First-principles data

Within r2SCAN meta-GGA, orthorhombic lanthanum palladium silicide LaPd3Si [Imma, orthorhombic] is found to have a hyperbolic window width of 0.00 eV and an interband ε2 averaged over 800–2500 nm of 34.

Within r2SCAN meta-GGA, tetragonal La-Ag-Sn compound LaAgSn2 [P4/nmm, tetragonal] is found to have a hyperbolic window width of 0.00 eV and an interband ε2 averaged over 800–2500 nm of 41.

tetragonal Cr-Ir-Pd compound CrIrPd2 [P4/mmm, tetragonal] was studied in r2SCAN meta-GGA, where its hyperbolic window width equals 0.00 eV and its interband ε2 averaged over 800–2500 nm equals 60.

Sr2AgAu4Zn3 [P-4m2] was studied in r2SCAN meta-GGA, where its hyperbolic window width equals 0.00 eV and its interband ε2 averaged over 800–2500 nm equals 36.

Within r2SCAN meta-GGA, orthorhombic Sc-Ir-Pt-Al compound Sc2IrPtAl4 [Amm2, orthorhombic] is found to have a hyperbolic window width of 0.00 eV and an interband ε2 averaged over 800–2500 nm of 30.

Within r2SCAN meta-GGA, orthorhombic Mg-Pt-Bi compound Mg5Pt2Bi2 [Cmce, orthorhombic] is found to have a hyperbolic window width of 0.00 eV and an interband ε2 averaged over 800–2500 nm of 54.

Within r2SCAN meta-GGA, monoclinic lanthanum scandium zirconium phosphide La2ScZrP4 [P2/m, monoclinic] is found to have a hyperbolic window width of 0.00 eV and an interband ε2 averaged over 800–2500 nm of 3.2.

orthorhombic La5As4S [Immm, orthorhombic] was studied in r2SCAN+rVV10, where its hyperbolic window width equals 0.00 eV and its interband ε2 averaged over 800–2500 nm equals 0.75.